Task: estimate the r²SCAN+U+rVV10 and HSE06 result for chromium pentafluoride (CrF₅) (space group Pbcm).
Answer: frequency of the strongest IR mode 717 1/cm, maximum IR mode intensity 389 km/mol, total intensity of the IR-active modes 1975 km/mol and highest longitudinal-optic (LO) polar mode frequency 861 1/cm

Task: estimate the r²SCAN and HSE06 result for MgRhF₆ (space group P312).
Answer: frequency of the strongest IR mode 560 1/cm, maximum IR mode intensity 1050 km/mol, total intensity of the IR-active modes 2574 km/mol and highest longitudinal-optic (LO) polar mode frequency 684 1/cm

Q: What does r²SCAN+rVV10 and r²SCAN give for BiSbTeSe₂ (space group R3m)?
A: The frequency of the strongest IR mode is 75 1/cm, the maximum IR mode intensity is 2735 km/mol, the total intensity of the IR-active modes is 3029 km/mol and the highest longitudinal-optic (LO) polar mode frequency is 189 1/cm.

Task: estimate the DFT (r2SCAN) result for Rb2ZrF6 (space group P-3m1).
Answer: frequency of the strongest IR mode 499 1/cm, maximum IR mode intensity 1091 km/mol, total intensity of the IR-active modes 2162 km/mol and highest longitudinal-optic (LO) polar mode frequency 582 1/cm

Q: What does r²SCAN+U and HSE06 give for CaBi2FeO6 (space group R3)?
A: The frequency of the strongest IR mode is 283 1/cm, the maximum IR mode intensity is 3253 km/mol, the total intensity of the IR-active modes is 10561 km/mol and the highest longitudinal-optic (LO) polar mode frequency is 565 1/cm.

Q: What does DFT (r2SCAN) give for Li4OsH6 (space group R-3c)?
A: The frequency of the strongest IR mode is 1590 1/cm, the maximum IR mode intensity is 2736 km/mol, the total intensity of the IR-active modes is 9348 km/mol and the highest longitudinal-optic (LO) polar mode frequency is 1710 1/cm.

Task: estimate the DFT (r2SCAN) result for Ba₃Y₂F₁₂ (space group P4/mbm).
Answer: frequency of the strongest IR mode 186 1/cm, maximum IR mode intensity 839 km/mol, total intensity of the IR-active modes 4225 km/mol and highest longitudinal-optic (LO) polar mode frequency 470 1/cm

Q: What does r²SCAN+rVV10 and r²SCAN give for HgCdTe2 (space group Pmn21)?
A: The frequency of the strongest IR mode is 117 1/cm, the maximum IR mode intensity is 111 km/mol, the total intensity of the IR-active modes is 525 km/mol and the highest longitudinal-optic (LO) polar mode frequency is 157 1/cm.

Task: estimate the DFT (r2SCAN) result for ZrTi₂Pt₄Sb₄ (space group I4̄2m).
Answer: frequency of the strongest IR mode 223 1/cm, maximum IR mode intensity 679 km/mol, total intensity of the IR-active modes 1910 km/mol and highest longitudinal-optic (LO) polar mode frequency 265 1/cm

Task: estimate the DFT (r2SCAN) result for LiGaCl3 (space group Pnma).
Answer: frequency of the strongest IR mode 198 1/cm, maximum IR mode intensity 304 km/mol, total intensity of the IR-active modes 1298 km/mol and highest longitudinal-optic (LO) polar mode frequency 367 1/cm

Task: estimate the DFT (r2SCAN) result for wurtzite beryllium telluride (space group P6₃mc).
Answer: frequency of the strongest IR mode 457 1/cm, maximum IR mode intensity 429 km/mol, total intensity of the IR-active modes 677 km/mol and highest longitudinal-optic (LO) polar mode frequency 495 1/cm

Q: What does DFT (r2SCAN) give for weberite calcium pyroantimonate?
A: The frequency of the strongest IR mode is 691 1/cm, the maximum IR mode intensity is 1031 km/mol, the total intensity of the IR-active modes is 8183 km/mol and the highest longitudinal-optic (LO) polar mode frequency is 809 1/cm.

Task: estimate the r²SCAN and HSE06 result for CsRe(H₃PO₄)(HPO₄)₂ (space group P1̄).
Answer: frequency of the strongest IR mode 2854 1/cm, maximum IR mode intensity 4746 km/mol, total intensity of the IR-active modes 29752 km/mol and highest longitudinal-optic (LO) polar mode frequency 3344 1/cm

Q: What does DFT (r2SCAN) give for Hf₃ZrO₈ (space group P1)?
A: The frequency of the strongest IR mode is 393 1/cm, the maximum IR mode intensity is 2238 km/mol, the total intensity of the IR-active modes is 13081 km/mol and the highest longitudinal-optic (LO) polar mode frequency is 790 1/cm.

Task: estimate the DFT (r2SCAN) result for Cs2Ba2(CO3)3 (space group I213).
Answer: frequency of the strongest IR mode 1400 1/cm, maximum IR mode intensity 4813 km/mol, total intensity of the IR-active modes 9818 km/mol and highest longitudinal-optic (LO) polar mode frequency 1484 1/cm

Q: What does DFT (r2SCAN) give for AuRhSe₂ (space group R3̄m)?
A: The frequency of the strongest IR mode is 66 1/cm, the maximum IR mode intensity is 16.2 km/mol, the total intensity of the IR-active modes is 39.2 km/mol and the highest longitudinal-optic (LO) polar mode frequency is 286 1/cm.